First-principles data

Interstitial Ta in Y₃Al₅O₁₂ garnet was studied in r²SCAN (remark: the spin is unsure; a lower state may be missing), where its local magnetic moment on the Ta atom in charge state +2, within its PAW sphere equals 0.58 μ_B. Within r²SCAN, interstitial Ta in zinc-blende gallium(III) phosphide (remark: the spin is unsure; a lower state may be missing; this charge state isn't settled) is found to have a local magnetic moment on the Ta atom in charge state +4, within its PAW sphere of 0.39 μ_B, a local magnetic moment on the Ta atom in charge state +2, within its PAW sphere of 1.39 μ_B, a local magnetic moment on the Ta atom in charge state +1, within its PAW sphere of 0.90 μ_B and a local magnetic moment on the Ta atom in charge state 0, within its PAW sphere of 0.46 μ_B. Ta on Cu's site in Cu2O (space group Pn-3m) was studied in r²SCAN (remark: the spin is unsure), where its local magnetic moment on the Ta atom in charge state -1, within its PAW sphere equals 0.31 μ_B.